| Compound | Case | Functional | In effective coordination number | Average length of bonds to In [Å] | Zn effective coordination number | Average length of bonds to Zn [Å] | O effective coordination number | Average length of bonds to O [Å] |
|---|---|---|---|---|---|---|---|---|
| rock salt ZnO with In on 8.33% of the cation sites and compensating vacancies on 4.17% of the cation sites | stress-free, one quasi-random Zn42In4O48 cell | r2SCAN+rVV10 | 5.9 | 2.164 | 5.8 | 2.122 | 5.6 | 2.128 |